GAM predicts that Ti4IrCo (P4/mmm) has a net magnetic moment μ of 0.07 Bohr magnetons per atom.

r2SCAN predicts that a Ta atom occupying a Ni lattice site (Ta_Ni) in rhombohedral nickel carbide (1 in every 24 substituted) has a lattice constant a of 4.591 angstrom, a unit-cell parameter c of 12.91 angstrom, an average distance from the impurity site to the 2 nearest atoms of 2.101 angstrom and a ΔV_atom/V_atom of 2.566 %.

rVV10 gives a sheet of YZnPS (R-3m) (2 layers) a calculated energy band gap of 0.95 eV.

PBEsol gives a neutral O self-interstitial (O_i) in RaHfO3 (Pm-3m, no. 221) (35-atom supercell, referenced to the pure elements) a defect formation energy of 3.86 eV.